Simulation summary

Q: What does r2SCAN on PBEsol geometries give for randomly placed Al atoms on Ni sites in Ni3Al (Pm-3m) (2.9 per 100 lattice sites, or 4% of the Ni sites, begun with parallel moments) (remark: any ferromagnetism of this host is weak, and may not be real; this functional tends to overestimate metals' moments)?
A: The site-averaged absolute magnetic moment is 0.16 μ_B and the maximum magnitude of the on-site magnetic moment is 0.36 μ_B.

Task: estimate the r2SCAN on PBEsol geometries result for Si lattice sites left vacant at random in Co2Si (Pnma, no. 62) (starting from ferromagnetic order, with defects on 19% of silicon positions, or 6.2 out of 100 sites in the crystal) (remark: any ferromagnetism of this host is weak, and may not be real; not fully relaxed; this functional tends to overestimate metals' moments).
Answer: site-averaged absolute magnetic moment 0.79 μ_B and maximum magnitude of the on-site magnetic moment 1.93 μ_B